Computed values

We ran HSE06 on trigonal Al2Mn2Si (P-3m1) (remark: doubtful) and found that its min. optical phonon freq. at Γ (imag. as negative) is 147.5 cm-1.

We ran PBEsol on Ga2NSb (P3m1) (at 15 GPa) and found that its min. optical phonon freq. at Γ (imag. as negative) is 31.70 cm-1.

When beta-InSe is calculated with PET-MAD-S 1.6+D3(BJ) (machine-learned potential), the min. optical phonon freq. at Γ (imag. as negative) is 17.67 cm-1.

When urea (CH4N2O) (P-42_1m) (at 2 GPa) is calculated with rVV10, the min. optical phonon freq. at Γ (imag. as negative) is 29.34 cm-1.

When trigonal AgBi2In2La (P-3m1) is calculated with MACE-MPA-0 (machine-learned potential), the min. optical phonon freq. at Γ (imag. as negative) is 35.77 cm-1.

When rhombohedral KScTe2 (R-3m) is calculated with r²SCAN, the min. optical phonon freq. at Γ (imag. as negative) is 92.56 cm-1.

When cubic Ag3P (Pm-3m) is calculated with HISS, the min. optical phonon freq. at Γ (imag. as negative) is -37.19 cm-1.

When triclinic C34H26 (P-1) (at 0.5 GPa) is calculated with r2SCAN+D3(BJ), the min. optical phonon freq. at Γ (imag. as negative) is 63.14 cm-1.

We ran PET-OMat-S (machine-learned potential) on hexagonal Cu3Mo2Ni3 (P-6m2) and found that its min. optical phonon freq. at Γ (imag. as negative) is 73.27 cm-1.

We ran PBEsol on tetragonal CuPdSn4 (P4/mmm) and found that its min. optical phonon freq. at Γ (imag. as negative) is 67.76 cm-1.

When monoclinic FeNi2 (P2/m) is calculated with MACE-MPA-0 (machine-learned potential), the min. optical phonon freq. at Γ (imag. as negative) is 113.4 cm-1.

We ran MACE-MPA-0 (machine-learned potential) on tetragonal B3Mn5 (I4/mcm) and found that its min. optical phonon freq. at Γ (imag. as negative) is 148.0 cm-1.